Calculated properties

Calculations on Mo on Al's site in wurtzite AlN (P63mc) (charge +1, spin 1, about C3v symmetry, nucleus: N with 3 Al at 1.91 Å and 1 Mo at 2.06 Å, 2.06 Å from the atom with the most spin) with r2SCAN on HSE06 geometries yield a ¹⁴N nuclear quadrupole coupling constant of 0.80 MHz and an integrated spin magnetization in the atom's Voronoi volume of 0.088 electrons.